DFT results

Q: What does r2SCAN give for rhombohedral ordered In₀.₈Ga₀.₂P₀.₂Sb₀.₈ in #160?
A: The elastic Debye temperature is 212.5 K.

Task: estimate the r2SCAN result for monoclinic Pd₈AgAu in #10.
Answer: elastic Debye temperature 247.0 K